Computed values

Formula, Space group, System, Method, Remark, Result
Mn2NiMg3, P4/mmm, -, vdW-DF-cx, -, density of states N(E) averaged over approximately EF ± 0.2 eV 0.749 states/eV per atom; degree of spin polarisation around EF -57.40 %; highest spin moment of any atom 3.210 Bohr magnetons
Mg2Hg2SSe3, No. 160, -, PBE0, -, calculated bandgap 1.52 eV
Sc2ZrCo3, No. 123, -, MACE-MPA-0 (machine-learned potential), -, cell volume per atom 15.7 Å^3/atom
Ti2TaCr, No. 123, -, MACE-MPA-0 (machine-learned potential), without LO-TO splitting, highest phonon wavenumber at q = 0 (without LO–TO splitting) 212 cm⁻¹
GaIn5As3Sb3, No. 25, +3.6% uniaxial deformation along [100], LDA, doubtful: the gap is so narrow that the bands may be crossed or inverted, calculated bandgap 0.05 eV
CH7Ga3O, No. 2, -3.6% biaxial strain parallel to (010), HSE06+D3(BJ), doubtful, conduction-band effective mass 1.02 m_e
Au4CuBi4, No. 121, at 2 GPa, r2SCAN, -, density of states N(E) averaged over approximately EF ± 0.2 eV 0.449 states/eV per atom
Hf2Ru, No. 139, -, r2SCAN, -, R(589 nm) 47.10 %; real refractive index (589 nm) 3.953; optical constant k at λ = 589 nm 2.314; real refractive index (193 nm) 1.562; optical constant k at λ = 193 nm 2.641
Rh5Zn4Al, No. 123, -, PET-OMAD-S (machine-learned potential), -, ΔHf -0.55 eV per atom
CBr3F3Si, No. 12, -, r2SCAN+SOC, -, conduction-band effective mass 1.57 m_e
Cu2As2SeS, No. 7, cell parameters taken from Au2As2SeS, r2SCAN+D3(BJ), -, mean NN distance 2.329 Å; mean distance between the copper site and the 4 closest atoms 2.398 Å
Hf3TiO8, No. 221, -, DD-PBE0, -, calculated bandgap 2.95 eV
Pb2ScBiO6, R-3, +1.5% uniaxial strain along [0001], r2SCAN, -, cell volume per atom 14.3 Å^3/atom
Ba2PtNiSb2, No. 187, -, GAM, -, density of states N(E) averaged over approximately EF ± 0.2 eV 0.931 states/eV per atom; degree of spin polarisation around EF -25.91 %; highest spin moment of any atom 0.304 Bohr magnetons
SnGeSi4N8, No. 82, -, BEEF-vdW, -, transverse sound velocity vt of the polycrystalline aggregate 5.054 km/s; θD from elastic constants 755.2 K
Cu5Al2, No. 139, at 2.5 GPa, AM05, -, calculated bandgap 0.00 eV